First-principles data

hexagonal CoCu (P63/mmc, no. 194), under uniaxial strain of +1.6% in the [1-100] direction / DFT (PBE) / N(E) within ~0.2 eV of E_F: 0.992 states/eV per atom / average Fermi velocity: 3.200 10⁵ m/s / spin polarization near the Fermi level: -65.42 % / largest local spin magnetic moment μ_spin: 1.575 Bohr magnetons
Ru, P = 10 GPa / AM05 / N(E) within ~0.2 eV of E_F: 0.760 states/eV per atom / average Fermi velocity: 6.816 10⁵ m/s
orthorhombic In3AlN3Sb (Pmm2, no. 25) / DFT (PBEsol) / N(E) within ~0.2 eV of E_F: 0.144 states/eV per atom
orthorhombic Hf2TaMoSi4 (Pmm2, no. 25) / DFT (PBEsol) / N(E) within ~0.2 eV of E_F: 0.433 states/eV per atom
trigonal AlB3N3As (P3m1, no. 156), P = 2 GPa / GFN1-xTB (tight binding) / N(E) within ~0.2 eV of E_F: 0.269 states/eV per atom
B2 NiAl (Pm-3m), +3% shear strain between [110] and [001] / AM05 / N(E) within ~0.2 eV of E_F: 0.409 states/eV per atom / average Fermi velocity: 7.362 10⁵ m/s / strain energy per atom: 4.284 meV/atom / σ_shear: 3.893 GPa
rhombohedral Hf2Zr2C3N (R3m, no. 160) / SCAN / N(E) within ~0.2 eV of E_F: 0.149 states/eV per atom
hexagonal HfTaN2 (P-6m2, no. 187) / TPSS / N(E) within ~0.2 eV of E_F: 0.329 states/eV per atom / average Fermi velocity: 4.891 10⁵ m/s